Simulation summary

## Au7Zn (I4/mmm, No. 139), (112)-oriented surface
r²SCAN results
remark: perhaps lowered by a distortion
surface energy: 0.92 J/m²

## EuPt2Si2 (I4/mmm, No. 139)
r²SCAN results
volume: 17.8 Å³ per atom

## Cd2Cr3IrS8 (P4_332, No. 212), (210)-oriented surface
r²SCAN results
surface energy: 1.03 J/m²

## Ba2BiRhO5 (Cmcm, No. 63)
r2SCAN+rVV10 results
volume: 15.6 Å³ per atom